Simulation summary

## baddeleyite-type hafnium oxide, tin at the hafnium position paired with titanium at the hafnium position, charge +1, spin 1/2, about C1 symmetry, nucleus: O with 3 Hf at 2.03 to 2.15 Å, 2.72 Å from the atom with the most spin
PBEsol on HSE06 geometries results
a_iso(¹⁷O): -5.32 MHz
anisotropic ¹⁷O hyperfine coupling constant b (A∥ = a + 2b): -10.0 MHz
¹⁷O nuclear quadrupole coupling e²Qq/h: 0.96 MHz
N↑ − N↓ in the atom's Voronoi cell: 0.064 electrons

## monoclinic zirconia, ruthenium at the zirconium position, charge +2, spin 1, about C1 symmetry, nucleus: O with 1 Ru at 1.90 Å and 2 Zr at 2.21 to 2.22 Å, 1.9 Å from the atom with the most spin
DD-PBE0 on HSE06 geometries results
remark: the ground state is unsure
a_iso(¹⁷O): -7.53 MHz
anisotropic ¹⁷O hyperfine coupling constant b (A∥ = a + 2b): -13.8 MHz
¹⁷O nuclear quadrupole coupling e²Qq/h: -6.51 MHz
N↑ − N↓ in the atom's Voronoi cell: 0.220 electrons

## α-quartz silica, tin at the silicon position paired with a sodium interstitial, charge 0, spin 1/2, about C1 symmetry, nucleus: O with 1 Si at 1.60 Å, 1 Sn at 2.05 Å and 1 Na at 2.42 Å, 2.05 Å from the atom with the most spin
r²SCAN on HSE06 geometries results
remark: in a test radical the isotropic part was over 25% off the all-electron value
a_iso(¹⁷O): -101 MHz
anisotropic ¹⁷O hyperfine coupling constant b (A∥ = a + 2b): -27.8 MHz

## monoclinic gallium oxide, calcium at the gallium position paired with nitrogen at the oxygen position, charge +3, spin 1/2, on the O site with 3 Ga at a mean 1.91 Å and the Ga site with 6 O at a mean 2.00 Å, about C1 symmetry, nucleus: O with 1 N at 1.33 Å and 1 Ga at 2.02 Å, 1.33 Å from the atom with the most spin
DD-PBE0 on HSE06 geometries results
a_iso(¹⁷O): -17.2 MHz
anisotropic ¹⁷O hyperfine coupling constant b (A∥ = a + 2b): -29.4 MHz
¹⁷O nuclear quadrupole coupling e²Qq/h: -11.6 MHz
N↑ − N↓ in the atom's Voronoi cell: 0.155 electrons

## alpha-alumina, magnesium at the aluminum position paired with zirconium at the aluminum position, charge -1, spin 1/2, about C1 symmetry, nucleus: O with 3 Al at 1.82 to 1.94 Å and 1 Zr at 2.09 Å, 2.09 Å from the atom with the most spin
DD-PBE0 on HSE06 geometries results
a_iso(¹⁷O): 1.05 MHz
anisotropic ¹⁷O hyperfine coupling constant b (A∥ = a + 2b): -5.12 MHz
¹⁷O nuclear quadrupole coupling e²Qq/h: -2.72 MHz
N↑ − N↓ in the atom's Voronoi cell: 0.061 electrons

## magnesium oxide, scandium at the magnesium position paired with scandium at the magnesium position, charge +1, spin 1/2, about D2h symmetry, nucleus: O with 6 Mg at 2.06 to 2.11 Å, 4.73 Å from the atom with the most spin, mean of 4 alike
HSE06 results
a_iso(¹⁷O): -0.53 MHz
anisotropic ¹⁷O hyperfine coupling constant b (A∥ = a + 2b): -0.09 MHz
¹⁷O nuclear quadrupole coupling e²Qq/h: 0.09 MHz
N↑ − N↓ in the atom's Voronoi cell: 0.000 electrons

## tetragonal zirconium silicate (space group I41/amd), phosphorus at the silicon position, charge -2, spin 1/2, about C1 symmetry, nucleus: O with 1 Si at 1.66 Å and 2 Zr at 2.08 to 2.31 Å, 2.87 Å from the atom with the most spin
r²SCAN on HSE06 geometries results
remark: this charge is never the stable one; in a test radical the isotropic part was over 25% off the all-electron value
a_iso(¹⁷O): -14.9 MHz
anisotropic ¹⁷O hyperfine coupling constant b (A∥ = a + 2b): -1.67 MHz

## cubic yttrium oxide, hafnium at the yttrium position paired with a hydrogen interstitial, charge +1, spin 1/2, on the Y site with 6 O at a mean 2.28 Å, about C1 symmetry, nucleus: O with 4 Y at 2.27 to 2.33 Å and 1 H at 2.38 Å, 2.38 Å from the atom with the most spin
DD-PBE0 on HSE06 geometries results
remark: this charge is never the stable one
a_iso(¹⁷O): -23.4 MHz
anisotropic ¹⁷O hyperfine coupling constant b (A∥ = a + 2b): -15.2 MHz
¹⁷O nuclear quadrupole coupling e²Qq/h: -1.36 MHz
N↑ − N↓ in the atom's Voronoi cell: 0.088 electrons